Compound; Space group; System; Theory; Remark; Result; experiment
Sc4InAl2N7; Cm, no. 8; -; PBE; -; enthalpy of formation -1.3 eV per atom; -
PbSiC2; P-4m2, no. 115; Sb substitutional on Pb, 1/8 substitution; PBEsol; -; ΔE_sub 0.0 eV; -
Sn2Ge3SiN8; Cm, no. 8; neutral N vacancy (site 6 of 6), 28-atom cell, chemical potentials of the pure elements; optB88-vdW; doubtful: it includes the strain energy of another functional's geometry; defect formation energy 1.9 eV; -
In2GaAlN4; P3m1, no. 156; Pb substitutional on In (site 2 of 4), 1/12 substitution; PBEsol; -; "a-axis lattice constant 3.334 Å; lattice constant c 22.01 Å; avg. dopant–NN distance (4 neighbors) 2.213 Å; ΔV/V (per-atom volumes) 0.975 %"; -
YbO; Fm-3m, no. 225; -; PBE; -; ρ_calc 11.23 g/cm³; -
LiCuBr2; P-4m2, no. 115; 2D slab, 4-layer stack; SevenNet-l3i5+D3(BJ) (machine-learned potential); -; cleaving energy 0.4 J/m2; -
BiSbSTe2; C2/m; -; LDA; doubtful: it includes the strain energy of another functional's geometry; enthalpy of formation -0.1 eV per atom; -
WMoSi4; Cmme, no. 67; (110) surface, 5.9 Å slab; WC; -; DOS near E_F (about ±0.2 eV) 0.445 states/eV per atom; -
PbCdSSe; R3m, no. 160; (11-20) surface, 4.0 Å slab; PBEsol; -; IP 5.1 eV; -
ZrSnO4; P2_1/c, no. 14; -; GW (G₀W₀@PBE); -; computed band gap E_g 4.3 eV; -
GaAl6PAs6; Imm2, no. 44; neutral Al vacancy (site 3 of 6), 28-site supercell; PBE; -; "average nearest-neighbor outward relaxation at the defect site -0.096 Å; largest host-atom relaxation distance 0.120 Å"; -
GaVC2; P6_3mc, no. 186; Hg substitutional on Ga, 25% Hg substitution; PBE; doubtful; "total spin moment per cell 0.120 μ_B; largest local spin magnetic moment μ_spin 0.063 μ_B"; -
alpha-Ga2O3; R-3c; (0001) surface, 6.7 Å film; HSE06@PBE; -; computed band gap E_g 4.7 eV; bulk Ga2O3 (α, corundum, R-3c): band gap 5.1 eV
CdI2-type MgCl2; -; neutral Cl vacancy, 72-atom supercell at +1% (0001) epitaxial strain; rVV10; -; "computed width of the largest electronic gap close to E_F 3.217 eV; computed HOMO-LUMO gap 0.928 eV"; undoped MgCl2 (R-3m): band gap 9.2 eV
fcc Ag; -; neutral single vacancy, 27-site supercell; PBE; -; "average nearest-neighbor outward relaxation at the defect site -0.032 Å; largest host-atom relaxation distance 0.032 Å"; -
TiPtSi; F-43m, no. 216; (110) surface, 8.3 Å slab; rev-vdW-DF2; -; IP 4.3 eV; -
LiNiP; -; (100) film, about 8 Å thick (on the ordered crystal's own axes), with Ag for the outermost Li; PBE; -; work function Φ 4.9 eV; -
NiCuO4; Imma, no. 74; (110) surface, 4.0 Å slab; PBE; doubtful; "DOS near E_F (about ±0.2 eV) 0.471 states/eV per atom; spin polarization near the Fermi level -64.07 %"; -
HfZr3; P6_3/mmc, no. 194; (0001) surface, 10.2 Å slab; PBEsol; -; work function Φ 4.3 eV; -
CrN; I4/mmm; O substituting for N, 1 in 16; r²SCAN+rVV10; doubtful; DOS near E_F (about ±0.4 eV) 0.113 states/eV per atom; -
In2TeSe; P63mc; sheet, 3 layers; r²SCAN+D3(BJ); doubtful; E_vac − E_CBM 4.1 eV; -
O3-LiCoO2; -; (11-20) surface, 4.3 Å slab; CHGNet 0.3.0 (machine-learned potential); -; surface energy per unit area 0.8 J/m2; -
CoCu; -; (11-20)-oriented slab, thickness ≈ 7 Å, Ru substituted for the outermost Co; PBE; -; work function Φ 4.5 eV; -
SrCuP; P6_3/mmc, no. 194; neutral P vacancy, 24-site supercell; r2SCAN; -; "average nearest-neighbor outward relaxation at the defect site 0.271 Å; largest host-atom relaxation distance 0.271 Å"; -